Crystal, Space group, System, Method, Remark, Bulk modulus [GPa], lab value
Sc5Ag4Sn, P4/mmm, -, HSE06, -, 82, -
Y4ScSb5, I4/m, -, MACE-MPA-0 (machine-learned potential), -, 59, -
Cu3PS4, I-42m, -, PBEsol, -, 94, -
Sc₄Ga₂O, "I4/mmm, No. 139", -, MACE-MPA-0 (machine-learned potential), -, 80, -
Mg₄CuSe₅, "Immm, No. 71", -, MACE-MPA-0 (machine-learned potential), -, 62, -
Mg₂GdLi, "I4/mmm, No. 139", -, r2SCAN, -, 31, -
W2MnPtNi2, P4mm, -, PBEsol, not the ground state, 261, -
PtPdAgGa, "P4mm, No. 99", -, HSE06, -, 149, -
Y₆As₂P₃Te, "C2/m, No. 12", in the unit cell of La₆As₂P₃Te, r2SCAN, -, 34, -
Sc5Ag4Zn, P4/mmm, -, r2SCAN, -, 87, -
CaZn₅O₆, "P3m1, No. 156", -, MACE-MPA-0 (machine-learned potential), -, 112, -
Mn₂Ni₂Al₇, "C2/m, No. 12", -, PET-OMat-S (machine-learned potential), -, 132, -
ordered Hf₀.₅Zr₀.₅In₃, "P4/mmm, No. 123", -, PET-MAD-S 1.6 (machine-learned potential), -, 76, -
Sr₂CdH₆, "I4/mmm, No. 139", -, SevenNet-l3i5 (machine-learned potential), doubtful: it relaxed to a cell whose proportions differ from the given one's by over 8%, 37, -
VAu₅Ag₂, "I4/mmm, No. 139", -, SevenNet-0 (machine-learned potential), -, 118, -
LiAuF2, R-3m, -, SevenNet-0 (machine-learned potential), -, 59, -
ordered Si₀.₅Ge₀.₅, "P6₃mc, No. 186", -, GFN1-xTB (tight binding), -, 76, -
AcRuCoO₆, "P312, No. 149", -, PET-OMat-S (machine-learned potential), -, 127, -
ordered SrMgZn₀.₅Hg₁.₅Si₂, "Cm, No. 8", in the unit cell of Sr₂Mg₂ZnCu₃Si₄, PBEsol, -, 110, -
TiPdCuIn, F-43m, -, r2SCAN, -, 146, -
MnSTe, "F4̄3m, No. 216", -, PET-OMat-S (machine-learned potential), -, 53, -
Ba₅Bi₂OSe, "P4/mmm, No. 123", -, SG4, -, 35, -
VN, "I4₁md, No. 109", -, PBEsol, -, 364, "VN (B1, Fm-3m): bulk modulus 268 GPa (film on MgO substrate, may not reflect bulk value)"
CoCN₂, "P6₃/mmc, No. 194", -, PET-MAD-S 1.6 (machine-learned potential), -, 169, -
Ti3VMoN5, R3m, -, MACE-MPA-0 (machine-learned potential), -, 257, -
LiZrRhSn, F-43m, -, LDA, -, 147, -
Ac₂HfN₂O₂, "I4/mmm, No. 139", -, PBEsol, -, 158, -
Cs₂PbCl₅Br, "I4mm, No. 107", -, PBEsol, -, 11, -
LiLa₂AuO₂Se₂, "P4̄m2, No. 115", -, PBEsol, -, 75, -
In₆CN₂, "C2/m, No. 12", -, r2SCAN, -, 87, -
NbIrPb, "F4̄3m, No. 216", -, HSE06, -, 181, -
MoCr₃Al₂C₂, "P3m1, No. 156", -, PBEsol, -, 203, -